Calculated properties

B3-type Zn0.67Mg0.33O with Be at 16.7% cation-site occupancy (zero stress, one Zn24Mg16Be8O48 special quasirandom structure (SQS)) was studied in r2SCAN+rVV10, where its ECN(Zn) equals 4.0, its mean bond length of zinc atoms equals 1.962 Å, its ECN(Mg) equals 4.0, its mean bond length of magnesium atoms equals 1.955 Å, its ECN(Be) equals 3.9 and its mean bond length of beryllium atoms equals 1.697 Å. Cd-substituted wurtzite ZnO (25% cation-site substitution) ((0001) growth plane, +3% biaxial strain, disorder represented by a single quasi-random Zn36Cd12O48 supercell) was studied in r2SCAN+rVV10, where its ECN(Zn) equals 4.0, its mean bond length of zinc atoms equals 1.992 Å, its ECN(Cd) equals 4.1, its mean bond length of cadmium atoms equals 2.202 Å, its ECN(O) equals 3.8 and its mean bond length of oxygen atoms equals 2.024 Å. wurtzite Al0.67Sc0.33N with 4.17% Zn and 4.17% Hf on the cation sublattice (zero stress, one Al28Sc16Hf2Zn2N48 special quasirandom structure (SQS)) was studied in r2SCAN+rVV10, where its ECN(Zn) equals 4.0, its mean bond length of zinc atoms equals 2.040 Å, its ECN(N) equals 3.8 and its mean bond length of nitrogen atoms equals 1.959 Å. cation-deficient wurtzite ZnO with 2.08% of cation sites vacant to compensate Hf on 2.08% of cation sites (zero stress, one Zn46HfO48 special quasirandom structure (SQS)) was studied in r2SCAN+rVV10, where its ECN(Zn) equals 4.0, its mean bond length of zinc atoms equals 1.965 Å, its ECN(Hf) equals 4.7, its mean bond length of hafnium atoms equals 2.022 Å, its ECN(O) equals 3.9 and its mean bond length of oxygen atoms equals 1.967 Å. wurtzite ZnO with Li on 8.33% of the cation sites and In on 8.33% of the cation sites (stress-free, one quasi-random Zn40Li4In4O48 cell) was studied in r2SCAN+rVV10, where its ECN(Zn) equals 3.9, its mean bond length of zinc atoms equals 1.966 Å, its ECN(Li) equals 3.8, its mean bond length of lithium atoms equals 1.967 Å, its ECN(In) equals 4.1 and its mean bond length of indium atoms equals 2.068 Å. Within r2SCAN+rVV10, tetragonal (P42/nmc) ZrO2 with Zn on 3.12% of the cation sites and W on 3.12% of the cation sites (stress-free, one quasi-random Zr30ZnWO64 cell) is found to have an ECN(Zn) of 4.4, a mean bond length of zinc atoms of 2.040 Å, an ECN(Zr) of 6.5, a mean bond length of zirconium atoms of 2.144 Å, an ECN(W) of 5.1 and a mean bond length of tungsten atoms of 1.879 Å. Within r2SCAN+rVV10, wurtzite ZnO with Cd on 4.17% of the cation sites (stress-free, one quasi-random Zn46Cd2O48 cell) is found to have an ECN(Zn) of 4.0, a mean bond length of zinc atoms of 1.968 Å, an ECN(Cd) of 4.0, a mean bond length of cadmium atoms of 2.164 Å, an ECN(O) of 4.0 and a mean bond length of oxygen atoms of 1.972 Å. layered hexagonal (held flat) ZnO with Na on 16.7% of the cation sites and Al on 16.7% of the cation sites (stress-free, one quasi-random Zn32Na8Al8O48 cell) was studied in r2SCAN+rVV10, where its ECN(Zn) equals 4.3, its mean bond length of zinc atoms equals 2.021 Å, its ECN(Na) equals 4.9, its mean bond length of sodium atoms equals 2.204 Å, its ECN(Al) equals 4.4 and its mean bond length of aluminum atoms equals 1.852 Å.